Simulation summary

Si, Bi–C complex (Bi_Si–C_Si), charge +1, C3v symmetry, local vibrational mode: the only one, 2-fold degenerate / r²SCAN / harmonic wavenumber ν̃: 631 cm-1 / harmonic vibrational frequency (64-site supercell, single k-point): 632 cm-1 / harmonic LVM frequency (defect carbon as ¹³C instead of ¹²C): 612 cm-1